PBE run on ordered In₀.₅Al₀.₅N [R3m, No. 160], biaxial ε∥ = -1.6%, (0001) plane finished: electron effective mass m* = 0.14 mₑ
GLLB-SC run on nitratine (NaNO3) [R-3c] finished: electron effective mass m* = 2.48 mₑ
r2SCAN run on cristobalite-type boron arsenate finished: calculated Eg^dir = 5.848 eV
PBEsol run on hcp Cd [P63/mmc], at 1 GPa (remark: without LO-TO splitting) finished: highest-frequency Γ mode without LO–TO splitting = 99 1/cm
PET-OMat-S (machine-learned potential) run on Ag₂IrRh [P3m1, No. 156] (remark: without LO-TO splitting) finished: highest-frequency Γ mode without LO–TO splitting = 207 1/cm
PBE+D3 run on Ca₃MgO₄ [Pm-3m, No. 221] (remark: doubtful: the cell and its end members may not have kept one structure) finished: ΔH_mix relative to CaO (Fm-3m) and MgO (Fm-3m) = 99.92 meV/atom
PBEsol run on B2NP [P3m1], +1.5% biaxial strain in the (0001) plane finished: lattice parameter along the a axis = 2.919 angstrom, unit cell dimension c = 4.840 angstrom, ρ = 3.096 g/cm3, average nearest-neighbor distance = 1.700 angstrom, d_min(P–first shell) = 1.860 angstrom, largest P–ligand distance in the first coordination shell = 1.970 angstrom
PBEsol run on NiB (nickel monoboride) [Cmcm, No. 63], (100) biaxial strain, ε∥ = -3.6%, ε⊥ = 0 finished: electron-phonon coupling strength λ = 0.171, mean free path of electrons at 300 K = 16.42 nm
PBEsol run on C₂VZr [P4/mmm, No. 123] finished: bulk modulus K = 259 GPa
SevenNet-0 (machine-learned potential) run on zinc-blende gallium antimonide [F-43m, No. 216] finished: V/N = 30.0 Å3/atom
GW (G0W0@LDA) run on t-zirconia, uniaxial [110] strain of +2% finished: calculated band gap Eg = 5.54 eV; vs expt.: unstrained ZrO2 (tetragonal, P42/nmc): band gap 5.8 eV
LDA run on AsMg₃Sb [C2/m, No. 12] (remark: doubtful: the cell and its end members may not have kept one structure) finished: ΔH_mix relative to Mg₃Sb₂ (P-3m1) and Mg₃As₂ (P-3m1) = 19.46 meV/atom